Crystal, Symmetry, Method, Result
CoGa3, "P42/mnm, No. 136", PBE, calculated density 7.01 g/cm^3; energy relative to competing phases -60 meV per atom; energy of cohesion 3.48 eV per atom; total DOS at the Fermi energy 0.22 per eV per atom
Li2NbF6, "P-31m, No. 162", PBE, highest magnetic moment on any atom 0.48 Bohr magnetons; J_s 0.00 T; energy gain of the FM state over the most stable alternative spin configuration 0.0 meV per magnetic atom
Ca2PbO4 (dicalcium lead tetraoxide), "Pbam, No. 55", PBE, net magnetic moment μ 0.00 Bohr magnetons per atom
KB2F7, "P21/c, No. 14", GW (G₀W₀@r2SCAN), theoretical E_gap 13.79 eV